PdPt₄S₈ (R3̄m), at 600 K by r²SCAN (remark: metallic, and in good metals electrons carry most of the heat; the lattice part leaves out scattering by electrons, so may be too high) => κ_L 1.2 W/(m·K), isotope-pure lattice thermal conductivity (LTC) 1.3 W/(m·K), lattice thermal conductivity κ_L for 100 nm grains 1.1 W/(m·K), lattice contribution to the thermal diffusivity 0.61 mm²/s, isochoric heat capacity per unit volume 2.05 MJ/(m³ K), anharmonic phonon linewidth as a percentage of phonon frequency (weighted by heat capacity) 7.6
CaBiO₃ (R3), p-type conduction by HSE06 + spin-orbit coupling => Seebeck coefficient S at T = 900 K and doping concentration 1e+18 cm⁻³ 777 μV/K, Seebeck coefficient S at T = 900 K and doping concentration 1e+19 cm⁻³ 578 μV/K, Seebeck coefficient S at T = 900 K and doping concentration 1e+20 cm⁻³ 380 μV/K, Seebeck coefficient S at T = 900 K and doping concentration 1e+21 cm⁻³ 181 μV/K
Sr2C3 (Fdd2) by r²SCAN => largest component of the Pockels tensor 4.38 pm/V, max. electro-optic FOM (n³r) 52.8 pm/V, maximum electro-optic figure of merit n³r/ε (ε along the field) 5.00 pm/V
AlN (R3m), conduction electrons by HSE06 + spin-orbit coupling => (S²σ/τ)_max at T = 300 K 8.6 ×10¹⁰ W/(m K² s), (S²σ/τ)_max at T = 600 K 23 ×10¹⁰ W/(m K² s), (S²σ/τ)_max at T = 900 K 38 ×10¹⁰ W/(m K² s)